non-crystalline In-Ga oxide of metal composition In:Ga = 1:2, Ga atom (with a share of the trapped electrons; neighbours O at 1.87, 1.88 and 1.92 Å; nearest metal In at 2.54 Å; 1.44 Å from the defect) at an O vacancy (charge 0; the missing O was bonded to 1 In and 2 Ga; nearest metals Ga at 1.4 Å, Ga at 2.0 Å, In at 2.1 Å, Ga at 3.4 Å and Ga at 3.4 Å) / HSE06 on r2SCAN geometries (remark: such values missed their lab check; a learned potential made the glass) / C_Q(⁷¹Ga) -16.6 MHz / asymmetry ηQ of the quadrupole coupling tensor 0.88
the reaction CO* → C* + O* on Si-terminated C54-TiSi2(111) precovered with 13.2 Si per nm², 1.36 nm² cell / harmonic transition-state theory on r2SCAN+rVV10//rev-vdW-DF2 (remark: the same calculation in rev-vdW-DF2 missed its lab check on clean surfaces' barriers; the surface itself rearranges; the search may have missed a lower arrangement of the layer) / log10(kf/s⁻¹) at 200 °C 12.2 / log10(kf/s⁻¹) at 300 °C 12.4 / log10(kf/s⁻¹) at 400 °C 12.5 / log10 of the reverse rate constant in s⁻¹ at 300 °C, per site at unit coverages -2.5 / log10 of the reaction probability per gas-surface collision at 300 °C 0.0
hydrolytic cleavage of Si(CH3)3-OSiH3 (model cluster for low-k SiOCH) at its Si–O bond with the aid of HF in aqueous medium, 3 extra explicit H2O, [etchant] = 1 M, direct route, no adduct / ωB97M-V/C-PCM//B3LYP-D4 (remark: this method missed its lab check) / ΔGRC relative to isolated reactants (T = 25 °C) 33.5 kJ/mol / G(TS) − G(separated reactants) at 25 °C for forming Si-O, breaking Si-O and transferring 5 H 118.7 kJ/mol / free energy of the product complex with respect to the isolated reactants at 25 °C 44.0 kJ/mol
gaseous BiMe2, name: dimethylbismuth / binary-encounter-Bethe (BEB) theory on Hartree-Fock orbitals with an ωB97M-V threshold (remark: not checked against measurements) / total EI cross section (8 eV) 0.215 Å² / total EI cross section (10 eV) 0.878 Å² / total EI cross section (12 eV) 1.92 Å² / total EI cross section (15 eV) 3.32 Å² / total EI cross section (20 eV) 5.93 Å² / total EI cross section (30 eV) 9.19 Å²
the gas-phase ion-pair formation e⁻ + AlH2(iPr) → AlH(iPr)⁺ + H⁻ + e⁻ / ωB97M-V//ωB97X-D3(BJ) (remark: not checked against measurements) / thermodynamic threshold energy at 0 K 9.17 eV
W in place of one Ir atom 3.5 Å below the Si-terminated IrSi(011) surface, axes b < a < c / r2SCAN+rVV10 on rescaled rev-vdW-DF2 geometries (remark: the same calculation in rev-vdW-DF2 missed its lab check on pure metals) / substitution energy of W for Ir relative to bulk W and bulk Ir 1.81 eV
indium(III) phosphide (InP), Li interstitial defect, charge state +1, free-carrier scattering neglected, defect concentration 1 × 10²⁰ cm⁻³ / PBEsol (partly with r2SCAN force constants) + T-matrix and Boltzmann transport (remark: the same calculation in r2SCAN missed its lab check on dopants that give free carriers; the defect's scattering is probably a little low) / relative reduction in κph (300 K) 32 % / extra thermal resistivity at T = 300 K 9.3 m K/kW
Ru(0001) with a quarter monolayer of atomic oxygen adsorbed at hcp hollows in a (2×2) arrangement, surface Ru atom (bonded to 9 Ru, and to C of the adsorbate; 1.2 Å below the adsorbate-free surface's top heavy atom) beside intact adsorbed thiophene, at a coverage of 0.99/nm² / r2SCAN+rVV10 (remark: partly dissociated, with a bond stretched by over 18%; a bond of the surface opens) / smallest bonded Ru–Ru distance 2.59 Å / d_max(Ru–Ru) 2.77 Å / distance from surface Ru to the bonded C atom of the adsorbate 2.16 Å
gaseous WF / ωB97M-V//PBE0-D3(BJ) / energy of the quartet relative to the sextet 27.9 kJ/mol
adsorbate-free Mo(110), Si atom (in C4H12NSi; bonded to N and 2 C, and to 2 Mo of the surface) of reacted SiMe3(NMe2) (split into C4H12NSi (on Mo) and CH3 (on Mo)), at a coverage of 0.89/nm² / r2SCAN+rVV10 (remark: other products may be lower) / Si–N bond length 1.84 Å / d_min(Si–C) 1.90 Å / d_max(Si–C) 1.91 Å / min. Si-Mo bond length (to surface) 2.69 Å / length of the longest bond from silicon to surface molybdenum 2.77 Å / vertical position with respect to the top non-H surface atom prior to adsorption 2.2 Å
single gas-phase pair of neutral Ga and Lu atoms, spin treatment: unrestricted, state: lowest found / scalar-relativistic r2SCAN / ⟨S²⟩ at 1.4 Å 0.00 / ⟨S²⟩ at 1.5 Å 2.02 / ⟨S²⟩ at 1.6 Å 2.02 / ⟨S²⟩ at 1.8 Å 2.02 / ⟨S²⟩ at 2 Å 2.27 / ⟨S²⟩ at 2.2 Å 2.23
bare MgO(100), reaction Mg* + TiCl4(g) → [1 Ti in Mg's place, with 2 Cl adsorbed]* + MgCl2(g) at a top Mg atom (originally bonded to 5 O), 1.41 nm² cell / ωB97M-V//r2SCAN+rVV10 (remark: not checked against measurements) / reaction energy of the conversion -0.77 eV
interstitial F in amorphous Ga-Zn oxide (Ga:Zn = 1:2), at a site where it rests at charge -1 as a fluoride ion, with F bonded to Ga at 1.95 Å, Zn at 2.32 Å, Zn at 2.35 Å, Fermi level at the conduction band minimum, against ½F2 / DD-PBE0 (remark: a learned potential made the glass; not checked against measurements; one site in one model) / defect formation energy, q = -1 -3.61 eV
aqueous one-electron redox couple [VOCl(OH)(H2O)3]⁺, H⁺/[VOCl(H2O)4]⁺ / LC-ωPBE-D3(BJ)/SMD//B3LYP-D4 with no outer waters (remark: the same calculation in ωB97M-V/SMD missed its lab check; the method's mean absolute error on like measurements is 0.44 V) / standard half-cell reduction potential versus SHE 1.67 V
wurtzite GaN containing 41.7 at.% scandium relative to total cations, (0001) film, -1% epitaxial strain, one Ga28Sc20N48 SQS supercell, single-domain state / GGA-PBEsol (remark: the same calculation in r2SCAN+rVV10 missed its lab check) / piezoelectric modulus d33,f of a laterally clamped film along the surface normal 7.14 pm/V
gas-phase ion-pair formation e⁻ + MoCl5(SMe) → MoCl4(SMe)⁺ (rearranged) + Cl⁻ + e⁻ / ωB97M-V//ωB97X-D3(BJ) (remark: not checked against measurements; spin-contaminated) / thermodynamic threshold energy at 0 K 5.96 eV
reaction NiCp2* + H* → Ni(Cp)* + CpH* on Ni-terminated δ-Ni2Si(100) (axes b < a < c) / RPBE//rev-vdW-DF2 (remark: the path may rise further; only an estimate, as no saddle converged) / Ea relative to separately adsorbed reactants 1.32 eV
a-SiBCN containing 8 at.% H (Si28B24N54C8H10 cell), one N2 molecule, passing through a ring of 8 Si, 3 B and 11 N at one cell's bottleneck, centered 1.91 Å from the nearest atom of the glass before gas insertion, closest approach N to H 2.21 Å / r2SCAN+rVV10 (remark: the glass is a bond-switching model; for the intact gas, which may also react with the glass) / length of the jump through the saddle point 6.3 Å / greatest start-to-end displacement of an atom of the glass matrix in the activated hop 0.2 Å / single-hop migration barrier from the shallower site (coarser settings) 1.52 eV / barrier height of that single hop above the lower of its two minima, at coarser numerical settings 1.52 eV
reaction of H2O2 with Ge(OH)(GeH3)3 in water to give H2O and Ge(OH)(GeH3)2(OGeH3), undissociated species, c = 1 mol/L, pure H2O as implicit solvent only / r2SCAN-D4/SMD//B3LYP-D4 (remark: checked against only a few measurements) / Gibbs free energy change for the reaction at 25 °C -357.1 kJ/mol
α-quartz SiO2 [P3221], interstitial Si, net spin 0 μB at charge +4 and 1 μB at charge +3, in a metastable form at charge +3 / HSE (remark: one charge is never the lowest (negative U); an unsure charge correction; the carrier changes its orbital on the way; one vibration describes it poorly; such barriers missed their lab check, and real ones can be far lower) / classical barrier for hole capture at charge state +3 (configuration-coordinate diagram) 0.02 eV
Os2Al3 [I4/mmm], Al vacancy, site of multiplicity 2 and symmetry 4/mmm / PBEsol + dilute-defect thermodynamics (remark: the same calculation in r2SCAN missed its lab check on diffusion in compounds; uses lower magnetic states in which it wasn't relaxed) / apparent defect formation energy at 300 °C, stoichiometric composition 3.80 eV / effective defect formation energy E_f,eff from the local Arrhenius slope of concentration at 300 °C, off-stoichiometric with 0.2 at.% excess Al 4.35 eV / effective defect formation energy E_f,eff from the local Arrhenius slope of concentration at 300 °C, off-stoichiometric with 0.2 at.% excess Os 3.26 eV
zinc blende Si0.5Ge0.5, substitutional Cu on the Si site, an ordered alloy, charge -2, spin 1/2, about Cs symmetry, nucleus: Ge with 4 Si at 2.40 to 2.41 Å, 3.99 Å from the atom with the most spin, mean of 2 alike / DD-PBE0 on HSE06 geometries (remark: the isotropic part lacks core polarization) / a_iso(⁷³Ge) -7.77 MHz / ⁷³Ge dipolar hyperfine constant T (A∥ = a_iso + 2T) -1.52 MHz
near-interface oxygen vacancy in a-SiO2/a-InGaZnO4, structural model 2, 0.5 Å into the amorphous InGaZnO4 from interface 1, total charge +2, reaction: H in the O vacancy + H on a nearby anion → the vacancy + H2 / HSE06 + transition-state theory with a kT/h prefactor (remark: one path at one site in one model; an end point may not be fully relaxed; not checked against measurements) / log10 kr (s⁻¹, ZPE-corrected, T = 125 °C) 2.5 / log10 kr (s⁻¹, ZPE-corrected, T = 400 °C) 7.0
non-crystalline ZrO2, one Kr atom, at one cell's limiting aperture, a ring window of 5 Zr and 5 O atoms, centered 1.78 Å from the closest atom of the undeformed glass, nearest contact Kr–O 2.50 Å / transition-state theory on r2SCAN+rVV10 (remark: not checked against measurements; a learned potential made the glass; bonds of the glass change; a lower path may be missing; uncertain by an order of magnitude or more; a real film may be far more permeable) / cell-specific log10 permeability (mol/(m s Pa), dilute gas, T = 25 °C) -125.0 / cell-specific log10 permeability (mol/(m s Pa), dilute gas, T = 200 °C) -84.2 / cell-specific log10 permeability (mol/(m s Pa), dilute gas, T = 400 °C) -63.5